Computed values

At the HSE06 level, HgZn2BeO4 (Pmn21) shows an atomic volume of 11.4 A^3/atom.
At the r2SCAN level, BaCuBe12 (Fm-3c) shows an atomic volume of 11.1 A^3/atom.
At the r2SCANh level, Cu18Ga8In9O36Sb (P-3m1) shows a calculated band gap of 1.70 eV.
According to r2SCAN, BaC8Ta8 (P-42m) has an atomic volume of 14.7 A^3/atom.